r²SCAN+rVV10 gives a Mn dopant on a Ti site (Mn_Ti) in Ruddlesden-Popper strontium orthotitanate in #139 (1 in 5) (remark: doubtful: differences from other cells or methods may come from unequal k-meshes, smearings or other settings) a highest spin magnetic moment among all atomic sites of 2.575 μ_B.
HSEsol predicts that Ti3NTe in Cmcm has a density of states within about 0.4 eV of the Fermi energy of 0.543 states/eV per atom.
PET-MAD-S 1.6 (machine-learned potential) gives the (100) face of Cu2GeSSe2 in #44 (11.7 Å film) a surface energy of 0.4 J/m^2.
SOGGA predicts that the (100) face of NiPdPtCo in #119 (5.6 Å film) has a net spin moment of 0.9 μB/atom.
DFT (PBEsol) predicts that Pd3Co5 in #38 has a calculated band gap Eg of 0.0 eV.
DFT (PBEsol) predicts that the (110) surface of HfWO4 in I41md (9.6 Å film) has a density of states within about 0.2 eV of the Fermi energy of 0.282 states/eV per atom.
BLYP predicts that a Hg dopant on an Ag site (Hg_Ag) (10-fold site) in AgSrO2 in #12 (1 in 6) has a calculated maximum gap around the Fermi energy of 0.455 eV and a calculated energy of the lowest unoccupied state relative to the highest occupied state of 0.000 eV.
DFT (LDA) gives a neutral As-on-Ga antisite defect (As_Ga) (site 4 of 4) in Ga8P7As in #42 (32-atom cell, from the pure elements) (remark: doubtful: it includes the strain energy of another functional's geometry) an E_f of 2.4 eV.
DFT (r2SCAN) gives RaSb2O6 in #162 a lattice parameter a of 5.338 Å and a unit cell dimension c of 5.993 Å.
DFT (PBEsol) predicts that Ni6GeTe2 in #107 has a density of states within about 0.4 eV of the Fermi energy of 0.675 states/eV per atom.
DFT (r2SCAN) predicts that a Hf dopant on a Ti site (Hf_Ti) (site 2 of 3) in Co6Ti5Sc in #12 (1 in 10) has a lattice parameter a of 7.428 Å, a lattice parameter b of 12.86 Å, a unit cell dimension c of 4.284 Å, a doped-site bond distance d_avg, averaged over the 8 nearest neighbours of 2.653 Å and a change in average atomic volume of 1.669 %.
DFT (r2SCAN) gives a neutral Ca-on-Ba antisite defect (Ca_Ba) in PtCa2SrBa in #123 (30-atom cell, from the pure elements) an E_f of 0.0 eV.
DFT (r2SCAN) predicts that a Si dopant on a Ge site (Si_Ge) in PdPtMgGe in #216 (1 in 8) has a density of states within about 0.4 eV of the Fermi energy of 0.410 states/eV per atom.
hybrid DFT (HSE06) predicts that a neutral I-site vacancy (V_I) in a sheet of CuI (copper iodide) (36-atom cell, I-rich) (remark: doubtful: it includes the strain energy of another functional's geometry) has an E_f of 3.3 eV.
DFT (PBEsol) gives Ag3TeS3F in #160 a V/N of 23 Å^3/atom.
DFT (r2SCAN) predicts that a Cl dopant on a C site (Cl_C) in CuBC4N4 (copper(I) tetracyanoborate) in #215 (1 in 16) has an energy of substitution of 2.7 eV.